Simulation summary

Q: What does PBE+D3(BJ) give for PtSn2 (I4/mmm)?
A: The D_calc is 11.13 g/cm³, the mean nearest-neighbor separation is 2.877 angstrom, the a-axis lattice constant is 3.255 angstrom, the c lattice constant is 12.18 angstrom and the avg. NN distance at the Sn site (4 neighbors) is 2.877 angstrom.